DFT results

transition-state theory on rev-vdW-DF2//r2SCAN+rVV10 gives the reaction [C6H6N]* + MoO2Cl2 → Cl* + [C6H6N]MoO2Cl at a full inhibitor layer of aniline (bound by aniline + OH* → C6H6N* + H2O; 4.2 per nm²) on amorphous HfO2 surface with an OH density of 6.7 nm⁻² (1.19 nm² supercell, gas pressure 10 Pa) (remark: not checked against measurements; an unconfirmed saddle; one patch of a glass that a learned potential made; with estimated vibrations) a log10 of the first-order rate constant for reaction of the adsorbed species, in s⁻¹, at 400 °C of 4.7. r2SCAN meta-GGA predicts that Ta on Hf's site next to interstitial O in HfZrO4 (Pc) (polar orthorhombic phase, Hf and Zr in alternate (001) planes, charge +1, at a 3-fold site of O, C1 symmetry, local vibrational mode: the only one, mainly a stretch of O-O) has a fraction of the mode's kinetic energy on one O atom 1.44 Å from the defect O atom of 0.56 and a proportion of the vibrational mode's kinetic energy localised on the oxygen of the defect of 0.42. r2SCAN meta-GGA gives a Rh_Al center in α-Al2O3 (remark: the spin is unsure) a number of unpaired spins in charge state +3 of 3, a number of unpaired spins in charge state +2 of 2, a number of unpaired spins in charge state +1 of 1, a number of unpaired spins in charge state 0 of 0.0, a number of unpaired spins in charge state -1 of 1 and a number of unpaired spins in charge state -2 of 2. LAK on r2SCAN geometries predicts that an O atom (bonded to 3 In; 2.68 Å from the defect) at interstitial H (charge -1; as H on metal; nearest metals Ga at 1.7 Å, In at 2.0 Å, In at 2.4 Å, In at 3.2 Å and Ga at 3.4 Å) in amorphous InGaZnO4 of low density (4.75 g/cm³) (remark: such values missed their lab check; a learned potential made the glass; usually not the lowest form at this charge) has a ¹⁷O NMR quadrupolar coupling parameter C_Q of 3.36 MHz. transition-state theory on optB88-vdW//r2SCAN+rVV10 gives the reaction [C4H9O3P]H* + HfI4 → [C4H9O3P]HfI3* + HI at a full inhibitor layer of butylphosphonic acid (bound by BuPO3H2 + OH* → PC4H10O3* + H2O; 3.4 per nm²) on amorphous SiO2 surface with an OH density of 4.1 nm⁻² (1.45 nm² supercell, gas pressure 10 Pa) (remark: not checked against measurements; one patch of a glass that a learned potential made; the slab has a lower form; with estimated vibrations) an Arrhenius activation energy for reaction from the adsorbed state (250 °C) of 0.14 eV, a log10 of the first-order rate constant for reaction of the adsorbed species, in s⁻¹, at 250 °C of 11.8 and a decadic logarithm of the reaction probability per incident molecule at 250 °C of 0.0. r2SCAN meta-GGA gives an O atom (bonded to 2 Ga and 1 Zn; 3.39 Å from the defect) at an O vacancy holding one H (charge -1; as H on metal; the missing O was bonded to 2 Ga and 1 Zn; nearest metals Ga at 1.6 Å, Ga at 1.7 Å, Zn at 2.1 Å, Zn at 2.6 Å and Zn at 3.5 Å) in amorphous Ga-Zn oxide (Ga:Zn = 1:2) (remark: not checked against measurements; a learned potential made the glass; metals trap two of the electrons, and in HSE06 such forms are almost never as stable as charge +1; without the cell's charged background, about 0.2 eV higher per unit of positive charge; with the core hole its sign may differ) an O 1s binding energy shift without final-state effects, relative to the O average in the defect-free film of -0.03 eV and a defect-induced initial-state shift in the O 1s binding energy of the same atom of 0.19 eV. r2SCAN meta-GGA gives silicon in place of an titanium atom in amorphous TiSi (avg. over sites) (remark: not checked against measurements; a learned potential made the glass; some hops differ from the host atom's; sites were chosen for an easy hop of the host's atom) a vacancy binding energy, Eb, with a neighbouring Ti vacancy (positive if attractive) of -0.24 eV and a ΔQ relative to Ti self-diffusion (ΔEm − Eb, vacancy mechanism, Eb > 0 for attraction) of -0.26 eV. rev-vdW-DF2 predicts that chlorine adatom on the silicon-terminated NbSi2(10-12) surface (remark: this method missed its lab check on binding energies) has an adsorption Gibbs free energy ΔG_ads(T, p) at T = 200 °C and p = 10 Pa, harmonic approximation of -2.71 eV, an adsorption Gibbs free energy ΔG_ads(T, p) at T = 300 °C and p = 10 Pa, harmonic approximation of -2.50 eV and an adsorption Gibbs free energy ΔG_ads(T, p) at T = 400 °C and p = 10 Pa, harmonic approximation of -2.30 eV. PBE0-D3(BJ)//ωB97X-D3(BJ) predicts that the gas-phase bond fission of TaCl2(OH) yielding TaCl(OH) + Cl (remark: not checked against measurements; a ground state's spin is unsure) has a bond dissociation energy at 0 K of 4.82 eV. r2SCAN meta-GGA gives a P_N center in β-Si3N4 (P6_3/m, #176) (C3 geometry, q = +2) a d(P–N) at the defect of 1.849 Å and a total spin magnetic moment of 0 μ_B. optB88-vdW//rev-vdW-DF2 predicts that the reaction Ru(acac)3* → Ru(acac)2* + acac* on Ru(0001) precovered with 1.3 acac per nm² (1.59 nm² cell, acac: acetylacetonate) (remark: the same calculation in rev-vdW-DF2 missed its lab check on clean surfaces' barriers; the barrier may be too high, as the path starts above the reactants' lowest state; DFT didn't follow the whole path; the clean surface's value is doubtful) has a change in transition-state energy from the clean surface, with both energies relative to the gas of 1.07 eV. PBEsol ΔSCF on r2SCAN+rVV10 geometries predicts that a surface Mg atom (bonded to 5 O; 1.1 Å below the adsorbate-free surface's top heavy atom; one of 3 alike) beside the adsorbed product of the step OH* + EtSH → SEt* + H2O on MgO(111) after surface hydroxylation, with 13.1 OH/nm² in bridging positions (surface concentration Γ = 1.09 nm⁻²) (remark: its lab check passed, but had no case like this; the product may have lower forms) has a Mg 2p3/2 core-level shift with respect to the substrate line of 0.18 eV. rev-vdW-DF2 predicts that MoH2Cp adsorbed on Mo(111) (remark: this method missed its lab check) has a formation energy (reference species: Mo(s), CH4(g), H2(g)) of 2.44 eV. r2SCAN meta-GGA gives wurtzite AlN with Sr on 8.33% of the cation sites and Si on 8.33% of the cation sites (stress-free, one quasi-random Al40Sr4Si4N48 cell) (remark: not checked against measurements) a unit-cell edge length a of 3.159 Å and a c-axis lattice parameter of 5.083 Å. transition-state theory on rev-vdW-DF2//r2SCAN+rVV10 predicts that the reaction [C4H7O]* + Hf(NEtMe)4 → NEtMe* + [C4H7O]Hf(NEtMe)3* (Hf(NEtMe)4 = tetrakis(ethylmethylamido)hafnium) at a full inhibitor layer of butanal (bound by butanal → C4H7O* + ½ H2; 4.0 per nm²) on W(110) (clean surface) (1.48 nm² supercell, gas pressure 10 Pa) (remark: not checked against measurements; from a constrained structure, not a true saddle; the top may be a constrained point on the way into the layer; with estimated vibrations) has a log10 of the first-order rate constant for reaction of the adsorbed species, in s⁻¹, at 250 °C of -28.9. rev-vdW-DF2//r2SCAN+rVV10 gives the etch step (*Si)2(*SiCl)SiCl + H2O(g) + H2O(g) → (*Si)2(*SiCl)Si(OH) + HCl(g) + H2O(g) (H2O replacing Cl, with a second H2O as the proton's relay) on Si(100)-(2×1), with one Cl on each dimer atom (1.18 nm² cell) (remark: r2SCAN+rVV10 missed its lab check on barriers) an activation energy from the adsorbed state of 0.26 eV, a barrier height relative to the separated reactants of -0.26 eV, a reverse activation energy relative to the adsorbed products of 0.36 eV and an overall energy barrier (largest increase from any state to a subsequent one, including desorption) of 0.77 eV. harmonic transition-state theory on rev-vdW-DF2 predicts that cleavage of hydrogen from surface-bound COH, with CO and H both staying adsorbed, on tetragonal MoSi2(112) terminated by silicon (remark: this method missed its lab check on barriers) has a lg(k_fwd/s⁻¹) at 200 °C of 5.6, a lg(k_fwd/s⁻¹) at 300 °C of 6.9, a lg(k_fwd/s⁻¹) at 400 °C of 7.8 and a log10 of the reverse reaction rate per site in s⁻¹ at unit coverages and 300 °C of 2.0. r2SCAN-D4//ωB97X-D3(BJ) gives the gas-phase dissociative ionization e⁻ + WF3Cl2 → WF3Cl⁺ + Cl + 2 e⁻ (remark: not checked against measurements) a 0 K thermochemical limit for the reaction of 11.92 eV. ωB97M-V//ωB97X-D3(BJ) predicts that dissociative electron attachment to gas-phase BH(AsH3) yielding H⁻ and B(AsH3) (remark: not checked against measurements; a ground state's spin is unsure; a species has a lower, rearranged form; the neutral has a lower form) has a 0 K thermochemical limit for the reaction of 2.76 eV. r2SCAN meta-GGA predicts that an In atom (with a share of the trapped electrons; neighbours O at 2.12, 2.32, 2.37, 2.42 and 2.51 Å; nearest metal In at 2.93 Å; 1.87 Å from the defect) at an O vacancy holding one H (charge -1; as H on metal; the missing O was bonded to 3 In; nearest metals In at 1.7 Å, In at 1.9 Å, In at 2.4 Å, Ga at 3.4 Å and In at 3.4 Å) in a-In-Ga-O (cation ratio In:Ga = 1:1) (remark: a learned potential made the glass; metals trap two of the electrons, and in HSE06 such forms are almost never as stable as charge +1) has a s-electron gain inside the atomic sphere vs. the same atom with no defect of 0.15. r2SCAN with HSE06 band edges predicts that interstitial Ti in ZrO2 (Pca21) (remark: a lower state may be missing; such peaks were too low in GaN) has a peak photon energy emitted if hole capture by the +3 charge state is radiative of 1.55 eV. transition-state theory on PBEsol gives a single Cu adatom at an A step (with a square microfacet), with W in every second site of its edge, of Cu(111) (remark: the same calculation in r2SCAN+rVV10 missed its lab check on barriers; the added element's arrangement is assumed) a hop-over (roll-over) step-descent rate per path at 25 °C of 4.8e+07 s⁻¹, a hop-over (roll-over) step-descent rate per path at 100 °C of 4.2e+08 s⁻¹, a hop-over (roll-over) step-descent rate per path at 250 °C of 5e+09 s⁻¹ and a hop-over (roll-over) step-descent rate per path at 400 °C of 2e+10 s⁻¹. ωB97M-V/SMD//B3LYP-D4 with 12 explicit outer waters and a learned potential's vibrations predicts that the aqueous conversion of [CoF2(OH)(H2O)3]⁻ (octahedral, quartet) to [CoF2(OH)(H2O)]⁻ (tetrahedral, quartet) (balanced by liquid water) (remark: not checked against measurements; unsure by about 10 kJ/mol) has a standard Gibbs free energy change at 25 °C of 21.0 kJ/mol. transition-state theory with Eckart tunneling on PBE0-D3(BJ)//ωB97X-D3(BJ) gives the gas-phase reaction CoCp(CO) + Si(OH)(CH3)(OSiH3)2 → CoH(OSi(CH3)(OSiH3)2)Cp(CO) (second reactant: a molecular model of a silanol beside a methyl; surface modeled: a low-k organosilicate) (remark: not checked against measurements; needs a change of spin, so may be far slower) a log10(k∞/cm³ molecule⁻¹ s⁻¹) at 100 °C on the singlet surface of -29.8, a log10(k∞/cm³ molecule⁻¹ s⁻¹) at 200 °C on the singlet surface of -27.4, a log10(k∞/cm³ molecule⁻¹ s⁻¹) at 300 °C on the singlet surface of -25.7 and a log10(k∞/cm³ molecule⁻¹ s⁻¹) at 400 °C on the singlet surface of -24.5.